Calculations on AgInGa4Te3SSe4 (space group Cm) with SevenNet-0 (machine-learned potential) yield a formation enthalpy of -0.46 eV/atom.

Calculations on MgPb2Ge2S5 (space group R3m) with PBEsol yield a formation enthalpy of -0.59 eV/atom.